We ran r²SCAN+rVV10 on (2,4-dimethylpentadienyl)(ethylcyclopentadienyl)ruthenium adsorbed on a full inhibitor layer of butanal (bound by butanal → C4H7O* + ½ H2; 3.8 per nm²) on pristine Ru(0001) (1.57 nm² cell) (remark: not checked against measurements) and found that its ΔE_ads for the molecularly adsorbed state (negative = stable) is -0.73 eV.